We ran HSE06 on Ag₂Cu₂AsO₆ in C2/m, No. 12 and found that its calculated energy gap is 0.7 eV.
When weberite-type Ag₂Te₂O₇ is calculated with GW (G0W0 from HSE06), the calculated energy gap is 1.4 eV.
When La3BCCl3 in P-1 is calculated with r²SCAN, the calculated energy gap is 0.0 eV.
We ran GW (G0W0 from r2SCAN) on NbV2O6 in P1 and found that its calculated energy gap is 1.1 eV.